Computed values

formula, symmetry, system, functional, remark, result, experiment
mercury telluride HgTe, No. 154, "Pt_Hg defect, 1 in 12", HSE, -, calculated widest gap near the Fermi level 0.754 eV; calculated gap between filled and empty levels 0.754 eV, undoped HgTe (phase not stated): band gap = 0.0 eV (zero-gap material)
Cs16SeCl11Br4, No. 12, -, DFT-LDA, -, calculated widest gap near the Fermi level 3.028 eV; calculated gap between filled and empty levels 0.000 eV, -
Cs3KAu2P2, Pm, "neutral P vacancy (site 1 of 2), 32-atom cell", r²SCAN0, -, calculated widest gap near the Fermi level 1.055 eV; largest spin moment on one atom 0.037 μB, -
sodalite-type Ca4Al6O13, -, "Ga_Al defect, 1 in 12", HSE, -, calculated widest gap near the Fermi level 5.470 eV; calculated gap between filled and empty levels 5.470 eV, -
InGa3PAs3, R3m, -, HSE, -, calculated widest gap near the Fermi level 0.878 eV; calculated gap between filled and empty levels 0.878 eV, -
Tl2ReCl6, Fm-3m, "O substituting for Cl, 1 in 24", r²SCAN, not the ground state, calculated widest gap near the Fermi level 1.021 eV; calculated gap between filled and empty levels 1.021 eV, -
MnBi2S4, C2/m, -, r²SCAN, not the ground state, calculated widest gap near the Fermi level 1.193 eV; calculated gap between filled and empty levels 1.193 eV, -
sodium bismuth fluoride NaBiF6, No. 148, "Mg_Na defect, 1 in 4", HSE, -, calculated widest gap near the Fermi level 4.655 eV, -